AuInTe2 (Pccm), 2D sheet, thickness 1 layer; rVV10; ΔH_f: -0.03 eV/atom
ordered Hg0.25Zn0.75Se0.25Te0.75 (R3m); DFT (LDA) (remark: doubtful: it includes the strain energy of another functional's geometry); ΔH_f: -0.25 eV/atom